Calculated properties

We ran r2SCAN on Si substituting for Ni at the coincidence interface of Si-terminated NiSi2(111) with O-terminated α-quartz SiO2(0001) (antisite on the Ni sublattice at 1.3 Å from the interfacial plane, 0.88 nm² per antisite, 7:4 supercell matching, rotation 19.1°, in-plane strain in SiO2 of 2.4% and 2.4%) (remark: not checked against measurements; an idealized interface, with no sites tried inside the SiO2; the partner has distorted) and found that its solute binding energy relative to a substitutional site in bulk NiSi2, negative if bound is -1.06 eV.